We ran rVV10 on C6H6F8O6 in C2/c and found that its m_e* is 3.33 m_0.
When Zr4V4SiGe3 in No. 6 is calculated with vdW-DF2 (remark: doubtful: it includes the strain energy of another functional's geometry), the heat of formation is -0.44 eV atom⁻¹.
When KNaSr2Cl6 in R3 (+1.5% uniaxial strain along [11-20]) is calculated with LAK, the calculated band gap E_g is 5.79 eV.
We ran vdW-DF2 on Ba2Al2O5 in No. 123 (pressure: 5 GPa) and found that its V/N is 13.7 Å³ per atom.
When ScPd6In2 in No. 189 is calculated with DFT-r2SCAN, the K_0 is 137 GPa.
We ran DFT-r2SCAN on CaSbO3 in No. 12 (at the lattice parameters of BaSbO3) and found that its calculated band gap E_g is 1.44 eV.
When SbF5 in I4/m is calculated with DD-PBE0, the calculated band gap E_g is 9.12 eV.
When β-zinc pyrovanadate (sheared by +1.8% between the [010] and [100] axes) is calculated with DFT-PBEsol (remark: doubtful: it relaxed to a cell whose proportions differ from the given one's by over 8%), the m_e* is 1.34 m_0.
When ordered Ga0.25Al0.75P in No. 25 (biaxially strained by +1.5% in the (100) plane) is calculated with DFT-PBEsol, the calculated band gap E_g is 1.36 eV.
We ran DFT-HSE06 on LaY2In3Se6 in No. 12 (ordered, space group C2/m, 56% unlike pairs) and found that its ρ is 5.262 g/cm3, its nearest-neighbor distance averaged over all atoms is 2.958 Å, its cell length a is 15.70 Å, its cell length b is 12.64 Å, its lattice constant c is 7.311 Å and its conventional unit-cell parameter β is 99.07 deg.
When TlH2N in P21/m (+1% biaxial strain in the (001) plane) is calculated with vdW-DF2 (remark: doubtful: a label or description may not fit the structure that was computed), the m_e* is 0.35 m_0.
We ran DFT-r2SCAN on La2CoPt3Ge4 in No. 115 (ferromagnetic) (remark: doubtful: it includes the strain energy of another functional's geometry) and found that its heat of formation is -0.94 eV atom⁻¹.
When HgO in P63mc is calculated with DFT-r2SCAN (remark: doubtful: this method may have relaxed the cell to another structure than the given one), the ΔE relative to the B1 phase is 1.28 meV per atom.
When In3AlAs2Sb2 in No. 115 (+2.4% uniaxial strain parallel to [100]) is calculated with BEEF-vdW, the calculated band gap E_g is 0.00 eV.
We ran DFT-PBEsol on TaHfW2 in No. 225 (at the lattice parameters of TaNbW2) and found that its K_0 is 262 GPa.
When Cd2GeSiP4 in I-4 is calculated with SCAN+rVV10, the calculated E_g^dir is 1.662 eV.